DFT results

(111)-oriented NaIn2Cl3 surface in #65
functional: r2SCAN+rVV10
surface energy: 0.17 J/m²